Calculated properties

O′3-Na3Ni2O6Sb; r2SCAN+U; net spin moment: 0.00 μ_B/atom
Ca2NiAu [Amm2]; r2SCAN; net spin moment: 0.00 μ_B/atom
V2Mo3O12 [C2/c]; r2SCAN+U; net spin moment: 0.00 μ_B/atom
orthorhombic Bi2Ru [Pnnm]; r2SCAN+rVV10; net spin moment: 0.00 μ_B/atom
orthorhombic ordered Sc2Se2.5S0.5 [F222]; r2SCAN+rVV10; net spin moment: 0.00 μ_B/atom
orthorhombic Ge2NdY [Pmn2_1]; r2SCAN (remark: 4f moments left out); net spin moment: 0.00 μ_B/atom
beta-Li3N [P6_3/mmc]; r2SCAN; net spin moment: 0.00 μ_B/atom
NbCo2 [Fd-3m]; LDA; net spin moment: 0.00 μ_B/atom
orthorhombic ordered Cs0.5Rb0.5F [Pnma]; r2SCAN; net spin moment: 0.00 μ_B/atom
monoclinic Cl8GdH32MgN16Zn2 [C2/m]; r2SCAN+rVV10; net spin moment: 0.00 μ_B/atom
monoclinic HgLa2O6Pd [P2_1/c]; r2SCAN; net spin moment: 0.00 μ_B/atom
cubic Al16GeSb15 [I-43m]; revTPSS; net spin moment: 0.00 μ_B/atom
hexagonal Ba2Ge3Pt3 [P6_3/mcm]; r2SCAN+rVV10; net spin moment: 0.00 μ_B/atom
tetragonal Al2CsIn2Sb3Te2 [P-4m2]; r2SCAN+rVV10; net spin moment: 0.00 μ_B/atom
rhombohedral O2TlY [R-3m]; r2SCAN; net spin moment: 0.00 μ_B/atom
monoclinic Be2MgO8P2 [P2_1/c]; r2SCAN; net spin moment: 0.00 μ_B/atom
LiGaSe2 [P41212]; r2SCAN+rVV10; net spin moment: 0.00 μ_B/atom
monoclinic In5Ni2Zr4 [P2/m]; r2SCAN; net spin moment: 0.00 μ_B/atom
cubic As16BiGa15 [I-43m]; r2SCAN; net spin moment: 0.00 μ_B/atom
monoclinic CuF32Pa4Tl11 [Pm]; PBE0; net spin moment: 0.00 μ_B/atom
cubic GaInPd [F-43m]; r2SCAN; net spin moment: 0.00 μ_B/atom
orthorhombic Ge2IrY3 [Cmcm]; r2SCAN; net spin moment: 0.00 μ_B/atom
ThCr2Si2-type As2BaRu2 [I4/mmm]; SCAN; net spin moment: 0.00 μ_B/atom
trigonal BiC6Hf2TlZr5 [P3m1]; r2SCAN; net spin moment: 0.00 μ_B/atom